## Hf2CoAu (space group P2_1/m)
r2SCAN results
shortest interatomic contact: 2.575 angstrom

## Ti2Ir2Au (space group P4/mbm), Pd substituting for Ir, 1 in 12
PBEsol results
electronic DOS in a window of about ±0.4 eV centered on the Fermi energy: 0.629 states/eV per atom

## SnGeSi4 (space group P-3m1), neutral Si vacancy defect (VSi) (site 3 of 4), 36-atom cell
optB86b-vdW results
electronic DOS in a window of about ±0.4 eV centered on the Fermi energy: 0.193 states/eV per atom

## AgPbSeF (space group P4/nmm), (100) surface, 12.3 Å film
HISS results
remark: doubtful: it includes the strain energy of another functional's geometry
surface energy γ: 0.34 J m-2